Simulation summary

| compound | symmetry | case | theory | remark | result |
|---|---|---|---|---|---|
| AgZn$_{2}$Lu$_{3}$Li$_{3}$ | P$\bar{6}$2m | - | vdW-DF-cx | - | density of states N(E) averaged over approximately E$_{F}$ ± 0.4 eV 0.840 states/eV per atom |
| Bi$_{6}$In$_{3}$Ca$_{2}$Sr | C2/m | - | r2SCAN | - | density of states N(E) averaged over approximately E$_{F}$ ± 0.4 eV 0.431 states/eV per atom; Voigt–Reuss–Hill shear modulus 13.30 GPa; Hill-averaged Young's modulus 36.05 GPa; Γ-point frequency of the computational cell's topmost phonon branch 149.2 cm⁻¹; ΔH$_{mix}$ relative to SrInBi$_{2}$ (P4/mmm) and CaInBi$_{2}$ (P4/mmm) 0.766 meV atom⁻¹; Poisson's ratio (Voigt–Reuss–Hill average) 0.355 |
| In$_{3}$Hg$_{6}$Nb$_{2}$Ta | Cmmm | on the lattice of TaNb2Au6In3 | PBEsol | - | density of states N(E) averaged over approximately E$_{F}$ ± 0.4 eV 0.632 states/eV per atom |
| Ir7Ru | P-6m2 | - | revTPSS | - | density of states N(E) averaged over approximately E$_{F}$ ± 0.4 eV 1.165 states/eV per atom |
| NbW$_{3}$GeSi$_{7}$ | P4mm | - | HSE06 | - | density of states N(E) averaged over approximately E$_{F}$ ± 0.4 eV 0.152 states/eV per atom |
| HfTi5Mo2Ga4 | C2/m | +2.4% biaxial strain in the (001) plane, other dimensions held | r2SCAN | - | density of states N(E) averaged over approximately E$_{F}$ ± 0.4 eV 0.554 states/eV per atom; E$_{strained}$ − E$_{unstrained}$ 18.45 meV atom⁻¹; average of the two in-plane principal stresses (tension taken as positive) 7.259 GPa |
| Pt$_{2}$Ir | C2/m | - | AM05 | - | density of states N(E) averaged over approximately E$_{F}$ ± 0.4 eV 1.452 states/eV per atom |
| GaAl$_{2}$B$_{6}$ | R$\bar{3}$m | - | PBEsol | - | density of states N(E) averaged over approximately E$_{F}$ ± 0.4 eV 0.130 states/eV per atom; Voigt–Reuss–Hill shear modulus 101.4 GPa; Hill-averaged Young's modulus 256.1 GPa; Γ-point frequency of the computational cell's topmost phonon branch 953.5 cm⁻¹; ΔH$_{mix}$ relative to AlB$_{2}$ (P6/mmm) and GaB$_{2}$ (P6/mmm) 12.67 meV atom⁻¹; Poisson's ratio (Voigt–Reuss–Hill average) 0.264 |
| WTaSe$_{3}$Te | Pm | - | HSE06+D3(BJ) | - | density of states N(E) averaged over approximately E$_{F}$ ± 0.4 eV 0.306 states/eV per atom |
| TiSn3Se8 | P2/m | +2.4% uniaxial strain along [100] | HSE06+D3(BJ) | - | density of states N(E) averaged over approximately E$_{F}$ ± 0.4 eV 0.122 states/eV per atom; E$_{strained}$ − E$_{unstrained}$ 4.249 meV atom⁻¹; axial stress under uniaxial loading (tensile positive) 2.347 GPa |
| Al$_{4}$ZnRh | I4$_{1}$/amd | - | HISS | - | density of states N(E) averaged over approximately E$_{F}$ ± 0.4 eV 0.308 states/eV per atom |
| WNb$_{2}$ZrS$_{8}$ | P3m1 | - | vdW-DF-cx | - | density of states N(E) averaged over approximately E$_{F}$ ± 0.4 eV 0.456 states/eV per atom |
| orthorhombic ordered Ba0.5Sr0.5InN | Imma | - | WC | - | density of states N(E) averaged over approximately E$_{F}$ ± 0.4 eV 0.221 states/eV per atom |
| Pb$_{2}$ZnBeSb$_{2}$As$_{2}$ | P1 | - | LDA | - | density of states N(E) averaged over approximately E$_{F}$ ± 0.4 eV 0.174 states/eV per atom |
| Y2AgAuTe | Amm2 | - | LDA | - | density of states N(E) averaged over approximately E$_{F}$ ± 0.4 eV 0.854 states/eV per atom |
| CaEu2La3Zn3In3 | Imm2 | - | HSE12s | - | density of states N(E) averaged over approximately E$_{F}$ ± 0.4 eV 0.532 states/eV per atom; spin polarization P close to the Fermi level 11.59 %; maximum site-projected spin moment 7.057 Bohr magnetons; ΔH$_{mix}$ relative to CaLaZnIn (F$\bar{4}$3m) and EuLaZnIn (F$\bar{4}$3m) 1.707 meV atom⁻¹ |
| W2TiMoSe8 | Pmm2, No. 25 | +2.25% shear strain between [010] and [100] | HSE06 | - | density of states N(E) averaged over approximately E$_{F}$ ± 0.4 eV 0.204 states/eV per atom |
| ZrHf$_{7}$O$_{4}$ | Cm | - | r2SCAN | - | density of states N(E) averaged over approximately E$_{F}$ ± 0.4 eV 0.334 states/eV per atom; Γ-point frequency of the computational cell's topmost phonon branch 449.9 cm⁻¹; ΔH$_{mix}$ relative to Zr$_{2}$O (Pnnm) and Hf$_{2}$O (Pnnm) 0.853 meV atom⁻¹ |
| PdSn2 | Fm-3m | - | SCAN+rVV10 | doubtful | density of states N(E) averaged over approximately E$_{F}$ ± 0.4 eV 0.326 states/eV per atom |
| Ga$_{4}$NbTa$_{3}$ | Cm | - | PBEsol | - | density of states N(E) averaged over approximately E$_{F}$ ± 0.4 eV 0.278 states/eV per atom; Voigt–Reuss–Hill shear modulus 79.62 GPa; Hill-averaged Young's modulus 208.4 GPa; Γ-point frequency of the computational cell's topmost phonon branch 305.5 cm⁻¹; ΔH$_{mix}$ relative to NbGa (Cmcm) and TaGa (Cmcm) -1.603 meV atom⁻¹; Poisson's ratio (Voigt–Reuss–Hill average) 0.309 |
| Sn$_{2}$MoHfS$_{8}$ | C2/m | at 0.5 GPa | r2SCAN+SOC | - | density of states N(E) averaged over approximately E$_{F}$ ± 0.4 eV 0.433 states/eV per atom |
| V2Se | P4/nmm | - | LDA | - | density of states N(E) averaged over approximately E$_{F}$ ± 0.4 eV 0.812 states/eV per atom |
| Gd3Pd2Rh4In3 | Imm2 | - | HISS | - | density of states N(E) averaged over approximately E$_{F}$ ± 0.4 eV 0.423 states/eV per atom; spin polarization P close to the Fermi level 3.77 %; maximum site-projected spin moment 7.126 Bohr magnetons |
| HfNb3AuIn | P1 | - | PBEsol | - | density of states N(E) averaged over approximately E$_{F}$ ± 0.4 eV 0.778 states/eV per atom; Voigt–Reuss–Hill shear modulus 54.14 GPa; Hill-averaged Young's modulus 145.5 GPa; Poisson's ratio (Voigt–Reuss–Hill average) 0.344; aggregate compressional wave velocity V$_{P}$ 4.436 km s⁻¹; polycrystalline shear wave velocity 2.163 km s⁻¹ |
| La3Bi6SbAs2 | C2/m | -1% biaxial strain in the (010) plane | MVS | - | density of states N(E) averaged over approximately E$_{F}$ ± 0.4 eV 0.526 states/eV per atom |
| FeReMn$_{2}$B$_{4}$ | Pm | - | r2SCAN | - | density of states N(E) averaged over approximately E$_{F}$ ± 0.4 eV 0.390 states/eV per atom; spin polarization P close to the Fermi level -13.80 %; Γ-point frequency of the computational cell's topmost phonon branch 768.3 cm⁻¹; maximum site-projected spin moment 2.829 Bohr magnetons; ΔH$_{mix}$ relative to Mn$_{3}$FeB$_{4}$ (Pm) and Re$_{3}$FeB$_{4}$ (Pm) -27.99 meV atom⁻¹ |
| BaPtSnSi2 | I4mm | - | optB86b-vdW | - | density of states N(E) averaged over approximately E$_{F}$ ± 0.4 eV 0.346 states/eV per atom; ΔH$_{mix}$ relative to BaPtSn$_{3}$ (I4mm) and BaPtSi$_{3}$ (I4mm) 42.55 meV atom⁻¹ |
| Al$_{6}$Ir$_{2}$CoTi$_{3}$ | Cmmm | at 10 GPa | SCAN | - | density of states N(E) averaged over approximately E$_{F}$ ± 0.4 eV 0.566 states/eV per atom |
| Pd$_{4}$Zr$_{3}$P$_{4}$ | I$\bar{4}$2m | - | PBEsol | - | density of states N(E) averaged over approximately E$_{F}$ ± 0.4 eV 0.322 states/eV per atom |
| rock-salt ZrC | Fm$\bar{3}$m | - | r2SCAN+rVV10 | - | density of states N(E) averaged over approximately E$_{F}$ ± 0.4 eV 0.135 states/eV per atom |
| Ti$_{5}$S$_{4}$ | I4/m | - | optB86b-vdW+SOC | - | density of states N(E) averaged over approximately E$_{F}$ ± 0.4 eV 0.768 states/eV per atom |
| Zn$_{6}$Pd$_{3}$Nb$_{2}$Zr | Imm2 | - | r2SCAN+rVV10 | - | density of states N(E) averaged over approximately E$_{F}$ ± 0.4 eV 0.350 states/eV per atom |